Hf₂Zr₂CN₃ (space group Imm2, no. 44)
functional: PET-OMAD-S (machine-learned potential)
softest optical mode frequency at q = 0 (negative if unstable): 146.6 cm⁻¹